First-principles data

* methylated a-SiO$_{2}$ representing SiOCH, with surface densities of 2.8 nm⁻² for Si-CH$_{3}$ and 1.4 nm⁻² for OH, tris(acetylacetonato)iridium adsorbed on a full inhibitor layer of (dimethylamino)trimethylsilane (bound by SiMe3(NMe2) + H* → SiC3H9* + C2H7N; 0.7 per nm²), 1.45 nm² supercell: transition-state theory on r2SCAN+rVV10 (remark: not checked against measurements; crowded by its periodic images; one patch of a glass that a learned potential made; the slab may have a lower form; with estimated vibrations) Arrhenius E$_{des}$ for intact molecular desorption at 250 °C 0.87 eV, base-10 logarithm of the Arrhenius A factor for non-dissociative desorption in s⁻¹ at 250 °C 18.9, log10 k$_{des}$ (k$_{des}$ in s⁻¹) for desorption of the intact molecule at 150 °C 8.5, log10 k$_{des}$ (k$_{des}$ in s⁻¹) for desorption of the intact molecule at 250 °C 10.5, log10 k$_{des}$ (k$_{des}$ in s⁻¹) for desorption of the intact molecule at 350 °C 11.8
* clean W(110) vs. a-Si$_{3}$N$_{4}$ bearing 4.3 NH$_{2}$/nm² and 4.3 NH/nm², initial uptake of (cyclopentadienyl)trimethoxohafnium with no inhibitor, precursor supplied at 10 Pa: transition-state theory on r2SCAN+rVV10 (no better than guessing on published processes) (remark: this method missed its lab check on sticking probabilities; first steps on ideal surfaces, not a film's selectivity; one patch of a glass that a learned potential made; the slab has a lower form; this approach missed its lab check on selectivity; uptake on W(110) may be too high) log10 of the relative uptake rate on W(110) versus Si$_{3}$N$_{4}$ at 150 °C 3.4, log10 of the relative uptake rate on W(110) versus Si$_{3}$N$_{4}$ at 250 °C 3.9, log10 of the relative uptake rate on W(110) versus Si$_{3}$N$_{4}$ at 350 °C 4.6
* cubic scandium(III) oxide in Ia-3, no. 206, hydrogen interstitial, lowest formation energy configuration for each q: HSE06 (remark: not checked against measurements) transition level (+1/-1) above E$_{v}$ 3.79 eV, pressure coefficient of the (+1/-1) charge transition level with respect to the valence band edge 4 meV/GPa, ∂(E$_{CBM}$ − ε(+1/-1))/∂P 5 meV/GPa
* gaseous GaMe(OiPr), name: isopropoxo(methyl)gallium: binary-encounter-Bethe (BEB) theory on Hartree-Fock orbitals with an ωB97M-V threshold (remark: not checked against measurements) total electron-impact ionization cross section at 8 eV 0.0891 Å², total electron-impact ionization cross section at 10 eV 0.381 Å², total electron-impact ionization cross section at 12 eV 0.749 Å², total electron-impact ionization cross section at 15 eV 1.90 Å², total electron-impact ionization cross section at 20 eV 5.20 Å², total electron-impact ionization cross section at 30 eV 10.1 Å²
* loss of one H atom from adsorbed CH$_{3}$OH to the Ir(111) surface, leaving CH$_{2}$OH* and H*: rev-vdW-DF2 (remark: this method missed its lab check) E$_{a}$ from the adsorbed reactant 0.72 eV, TS energy vs. gas-phase reactant 0.02 eV
* bare amorphous InGaZnO4, surface In atom (bonded to 4 O, and to N of the adsorbate; 1.0 Å below the adsorbate-free surface's top heavy atom) beside intact adsorbed In(NMe2)3, coverage 0.86 per nm²: r2SCAN+rVV10 (remark: one small patch, and a learned potential made the glass) shortest In–O bond 1.99 Å, max. In-O bond distance 2.41 Å, In(surface)-N(adsorbate) bond distance 2.26 Å
* pseudomorphic Co on Al(100): rev-vdW-DF2 (remark: the same calculation in r2SCAN+rVV10 missed its lab check on wetting) layer 3 addition energy per atom, relative to the equilibrium bulk metal 0.06 eV
* cubic copper in Fm-3m, no. 225, 90° (edge) 1/2⟨110⟩ dislocation, slip vector 1/2⟨110⟩ on (111), line sense along ⟨112⟩, dipole configuration with 22 Å between the two cores: r2SCAN on PBEsol geometries (remark: not checked against measurements) E$_{core}$ + E$_{el}$ per unit length of dislocation 0.577 eV/Å
* phosphosilicate glass with one P to eight Si (modelled as Si32P4O74), reaction P-O + NH3 → P-NH2 + H-O of one molecule with one P-O bond, at one 1.58 Å bond picked for a low transition state, with the attacked P bonded to 4 O, and the leaving O to 2 P at an angle of 132° to the bond, in the product: r2SCAN+rVV10 (remark: the glass is a bond-switching model) internuclear distance r between the attacked phosphorus and the leaving oxygen 3.00 Å, distance from the molecule-derived N to the attacked P site 1.61 Å, distance between the N of the molecule and the transferred H 3.05 Å, d(O_leaving–H_transferred) 0.98 Å
* (0001)-oriented α-Al$_{2}$O$_{3}$ with its surface hydroxylated to 15.3 bridging OH per nm², O atom (in a molecule with no bond to the surface; bonded to C; accepting 2 H bonds from O) of intact adsorbed HCOOH, at a coverage of 0.73/nm²: r2SCAN on r2SCAN+rVV10 geometries Bader effective charge of oxygen in the ground state -1.23 e, QTAIM charge of O in the presence of the core hole, including the hole's charge -0.68 e, Bader electrons gained by the adsorbate upon core-hole creation (overestimates the charge transfer) 0.10
* Ru substituting for Ni at the Σ3 (112)[1-10] symmetric tilt grain boundary in CsCl-type NiAl, 1.24 solute atoms per nm²: LAK + Landauer transport (remark: the same calculation in r2SCAN missed its lab check on pure metals' clean boundaries; may not be converged) additional specific resistance due to the solute 0.105 fΩ m², AR 0.411 fΩ m², R̄ 30.1 %, specific Landauer conductance (per unit area) 0.7312 ×10¹⁵ S/m²
* cubic ordered In$_{0.75}$Al$_{0.25}$As in P-43m, no. 215, magnesium dopant on an indium site, ordered alloy, elemental reference states for all atomic chemical potentials: r2SCAN+rVV10 with HSE06 band edges (remark: not checked against measurements) midgap formation energy -0.11 eV, defect charge state q (E$_{F}$ at midgap) -1 e
* substitutional Ag at the Co site 3.0 Å below the Co/Si-terminated CoSi(100) surface: BEEF-vdW on rescaled rev-vdW-DF2 geometries (remark: the same calculation in rev-vdW-DF2 missed its lab check on pure metals) E$_{segr}$ from a like site at 4.3 Å depth to this site (negative if exothermic) -0.26 eV
* (2×1) Si(100) with H on every dimer atom, one each, after 1.7 nm⁻² of the H is displaced by Cl, removal of one surface atom as SiCl2(g), 1.18 nm² surface cell: rev-vdW-DF2//r2SCAN+rVV10 (remark: not checked against measurements; an upper bound) removal energy at the easiest site found, with any ligands taken from the surface 5.02 eV
* gaseous SnH3I, name: trihydridoiodotin: binary-encounter-Bethe (BEB) theory on Hartree-Fock orbitals with an ωB97M-V threshold (remark: not checked against measurements) total electron-impact ionization cross section at 10 eV 0.257 Å², total electron-impact ionization cross section at 12 eV 1.26 Å², total electron-impact ionization cross section at 15 eV 3.32 Å², total electron-impact ionization cross section at 20 eV 6.17 Å², total electron-impact ionization cross section at 30 eV 9.34 Å², total electron-impact ionization cross section at 50 eV 10.9 Å²
* monoclinic zirconium oxide in P2$_{1}$/c, no. 14, arsenic dopant on an oxygen site, charge +2, spin 1/2, on the O site with 3 Zr at a mean 2.09 Å, about C1 symmetry, nucleus: Zr with 6 O at 2.03 to 2.34 Å and 1 As at 2.86 Å, 2.86 Å from the atom with the most spin: HSE06 (remark: this charge is never the stable one; the isotropic part lacks core polarization) Zr-91 spin-dipolar hyperfine constant A$_{dip}$ (A∥ = A$_{iso}$ + 2A_dip) -10.1 MHz